an isolated pair of neutral S and Rb atoms, lowest electronic state found, spin-unrestricted by scalar-relativistic r2SCAN -> ⟨S^2⟩ at 1.8 Å separation 0.76, ⟨S^2⟩ at 2 Å separation 0.76, ⟨S^2⟩ at 2.2 Å separation 0.76, ⟨S^2⟩ at 2.4 Å separation 0.76
In-Ga-Zn oxide (amorphous, 3:1:2 metal atomic ratio), Ga atom (bonded to 4 O; 3.01 Å from the defect) at an O vacancy holding two H (charge 0; as two H on metals; the missing O was bonded to 4 In; nearest metals In at 1.9 Å, In at 2.2 Å, In at 2.4 Å, In at 2.4 Å and Ga at 3.4 Å) by DFT (r2SCAN) (remark: such values missed their lab check; a learned potential made the glass) -> C_Q(⁷¹Ga) 11.3 MHz, EFG tensor asymmetry 0.67
Si-substituted Pbca Hf0.5Zr0.5O2 (antipolar orthorhombic), Si/(all cations) = 6.25%, epitaxial constraint: polar phase (001), biaxial strain -3%, orientation of lowest energy for this phase, 1 SQS, Hf15Zr15Si2O64 by DFT-LDA (remark: not checked against measurements) -> calculated band-gap energy (counting any defect levels) 3.6 eV
transition state of the gas-phase ligand exchange TiBr4 + SiH3N(CH3)2 → Ti(N(CH3)2)Br3 + SiH3Br, singlet PES by ωB97X-D3(BJ) -> d(Si–Br) of the forming bond 2.41 angstrom, Si–Br Mayer bond order (forming bond) 0.71
an O vacancy with added 2 H near the interface of amorphous Al2O3 on amorphous InGaZn4O7, 1.0 Å into the amorphous InGaZn4O7 from interface 1 by DFT (r2SCAN) (remark: one site in one model; a lower structure may be missing; the passivant doesn't stay bonded at the defect; not checked against measurements) -> Eb (positive = bound) vs. 2 isolated interstitial H atoms 6.9 Å into a-InGaZn4O7, EF at the VBM of a-InGaZn4O7 -0.98 eV, Eb (positive = bound) vs. 2 isolated interstitial H atoms 6.9 Å into a-InGaZn4O7, EF at midgap of a-InGaZn4O7 -0.98 eV, energy gained by binding 2 separate interstitial H atoms from 6.9 Å into a-InGaZn4O7 (positive if bound), EF at the bottom of the a-InGaZn4O7 conduction band -0.98 eV
wurtzite gallium nitride (space group #186), arsenic dopant on a nitrogen site, charge state 0, orientational average by HSE06 (partly with r2SCAN force constants) + T-matrix and Boltzmann transport (remark: the same calculation in r2SCAN missed its lab check) -> defect concentration for a 10% reduction in lattice thermal conductivity at 300 K 7.2e+18 cm^-3, defect concentration for a 50% reduction in lattice thermal conductivity at 300 K 1.2e+20 cm^-3
atomic F on bare a-InGaZnO4, coverage of 0.86 nm⁻² by rev-vdW-DF2//r2SCAN+rVV10 (remark: not checked against measurements; one small patch, and a learned potential made the glass) -> adsorption energy, negative when adsorption is favourable -2.81 eV, adsorption energy E_ads, with ½ E(F2) as the adsorbate reference -1.64 eV
hydroxylated (0001) surface of α-Al2O3, carrying 15.3 bridging OH per nm², with 0.7 HF per nm² adsorbed, 1.37 nm² surface cell by r2SCAN+rVV10 (remark: a rebuilt layer, which a real surface needn't reach; from a provisional projection) -> initial mean ICOHP of intact Al–O backbonds, surface Al later bonded to 1 added F -4.80 eV, ⟨ICOHP⟩ of intact Al–O backbonds, after modification, surface Al with 1 added F -4.88 eV
tetragonal Ru2Al3 (space group #139), F bound to the Ru vacancy, fluorine with 5 Al in its first coordination shell by RPBE on rescaled r2SCAN geometries (remark: not checked against measurements) -> ZPE-uncorrected E_bind(F_i–vacancy) with attraction taken as positive 2.96 eV, F–vacancy binding energy (relative to interstitial F, positive for attraction, with r2SCAN ZPE correction) 2.98 eV
CH2C(ads) → CHC(ads) + H(ads) on Rh(111) at a CO precoverage of 6.0 nm⁻², surface cell area 1.01 nm² by r2SCAN+rVV10//rev-vdW-DF2 (remark: the same calculation in rev-vdW-DF2 missed its lab check on clean surfaces' barriers; the slab's lower magnetic state isn't used) -> energy barrier for the surface reaction from the adsorbed initial state 1.35 eV, reverse reaction barrier with respect to separately adsorbed products 0.84 eV, transition-state destabilization relative to the clean surface, both energies referenced to the gas (positive = less stable) 0.19 eV
bare W(110), tetrakis(dimethylamido)hafnium adsorbed on a full inhibitor layer of pyrrole (bound by pyrrole → C4H4N* + ½ H2; 4.7 per nm²), 1.48 nm² cell by transition-state theory on optB88-vdW//r2SCAN+rVV10 (remark: not checked against measurements; with estimated vibrations) -> Arrhenius desorption activation energy of the intact molecule at 250 °C 1.16 eV, lg(k_des/s⁻¹), molecular desorption, T = 150 °C 5.2, lg(k_des/s⁻¹), molecular desorption, T = 250 °C 7.9, lg(k_des/s⁻¹), molecular desorption, T = 350 °C 9.7
an O vacancy with added F near the interface of HfO2/SiO2 on Si0.75Ge0.25(001) strained to Si, 0.1 Å into the amorphous SiO2 from interface 1, the upper (001) face of Si0.75Ge0.25 against SiO2 by hybrid DFT (HSE06) (remark: one site in one model; this method missed its lab check) -> isotropic HFCC (29Si) of the atom with the largest spin population, charge state 0 -410.9 MHz
the gas-phase dissociative electron attachment e⁻ + Pd(allyl)(NH2) → Pd(allyl)⁻ (rearranged) + NH2 by CCSD(T)//ωB97X-D3(BJ) (remark: not checked against measurements) -> thermodynamic threshold energy at 0 K 2.04 eV
CH3N(CH2)CCH2(ads) → CH2CN(CH2)CH2(ads) + H(ads) on Si-terminated NiSi2(111) by rev-vdW-DF2 (remark: not checked against measurements) -> reaction energy for separately adsorbed reactants and products 0.17 eV
gas-phase dissociation Sn(tBu)(NMe2)⁻ → Sn(NMe2) + tBu⁻ by ωB97M-V//ωB97X-D3(BJ) (remark: not checked against measurements) -> dissociation energy D_0 2.69 eV
monoclinic hafnium oxide (space group #14), pair made of an oxygen vacancy defect and an interstitial hydrogen atom, charge -2, spin 1/2, on the O site with 4 Hf at a mean 2.20 Å, about C1 symmetry, nucleus: Hf with 6 O at 2.09 to 2.27 Å, with the most spin by DD-PBE0 on HSE06 geometries (remark: hardly checked against measurements for such a metal; the orbital term is left out, and may be large; the isotropic part lacks core polarization) -> A_iso(¹⁷⁷Hf) -18.3 MHz, axial part (A∥ − A_iso)/2 of the ¹⁷⁷Hf hyperfine tensor -5.69 MHz
free pair of neutral helium and mercury atoms, lowest-energy state found, zero impact parameter, as a function of c.m. collision energy by scalar-relativistic Hartree-Fock (remark: not checked against measurements) -> minimum interatomic separation R_min in a collision at 1 eV 2.042 angstrom, minimum interatomic separation R_min in a collision at 3 eV 1.642 angstrom, minimum interatomic separation R_min in a collision at 10 eV 1.260 angstrom, minimum interatomic separation R_min in a collision at 30 eV 0.968 angstrom, minimum interatomic separation R_min in a collision at 100 eV 0.690 angstrom, minimum interatomic separation R_min in a collision at 300 eV 0.4865 angstrom
gas-phase dissociation Ir(cod)⁻ → Ir⁻ + cod, cod: 1,5-cyclooctadiene by ωB97M-V//ωB97X-D3(BJ) (remark: not checked against measurements; far from the other functionals) -> dissociation energy D_0 1.97 eV
In2O3 in the amorphous phase, In atom (bonded to 5 O; 3.29 Å from the defect) at interstitial H (charge -1; as a hydroxyl; nearest metals In at 2.6 Å, In at 2.7 Å, In at 2.7 Å, In at 3.2 Å and In at 3.2 Å) by DFT (r2SCAN) (remark: not checked against measurements; a learned potential made the glass; it may ionize in a larger cell; metals trap two of the electrons, and in HSE06 such forms are almost never as stable as charge +1; includes a lasting rearrangement of the glass; without the cell's charged background, about 0.2 eV higher per unit of positive charge; with the core hole its sign may differ) -> initial-state In 1s core-level shift (CLS) from the mean In binding energy in the defect-free film -0.02 eV, ΔEB(In 1s, initial state) with respect to the same site in the defect-free cell 0.06 eV
substitutional Si on the P site in freestanding single-layer black phosphorus by rev-vdW-DF2 (remark: not checked against measurements) -> formation energy when neutral (from diamond-structure Si and black P) 0.79 eV, formation energy when neutral (with P from the monolayer itself and the rest from the elements) 0.90 eV
regular Ga-O bond near the interface of Al2O3 on Ga-terminated GaAs(001), 0.6 Å into the amorphous Al2O3 from interface 1, the upper cation-terminated (001) face of GaAs against Al2O3, total charge 0, reaction: Ga-O + H2 → Ga-H + H-O by DFT (r2SCAN) (remark: one path at one site in one model; not checked against measurements) -> initial-state energy relative to the isolated neutral site and gas-phase H2 0.60 eV, transition-state energy relative to the isolated neutral site and gas-phase H2 1.52 eV, energy of the reaction-path end point relative to the neutral site and H2 at infinite separation 1.10 eV
aqueous cleavage of the Si-O bond of Si(OSiH3)2(CH3)-OSiH3 (a cluster model of a low-k organosilicate) by HF with acetic acid, associative route in 1 M pre-associated etchant with 3 extra explicit solvent waters by PBE0-D3(BJ)/SMD//B3LYP-D4 (remark: this method missed its lab check) -> free energy of activation ΔG_act (25 °C, max. rise from reactants or any prior minimum) 76.7 kJ mol⁻¹, base-10 logarithm of the per-bond Eyring rate in s⁻¹ at 25 °C and a pre-associated etchant concentration of 1 mol L⁻¹ -0.6
O at the Σ3 (110) twist grain boundary in bcc Mo, one solute atom per 0.84 nm² by DFT (r2SCAN) (remark: this method missed its lab check) -> energy change on moving the solute from an interstitial site in bulk Mo to the most stable segregation site -1.50 eV
amorphous oxide of In and Zn in the atomic ratio 1:1, O atom (bonded to 4 In at 2.16 to 2.31 Å), defect-free quenched configuration #3 by LAK on r2SCAN geometries (remark: such values missed their lab check; a learned potential made the glass) -> ¹⁷O NMR quadrupolar coupling parameter C_Q 1.45 MHz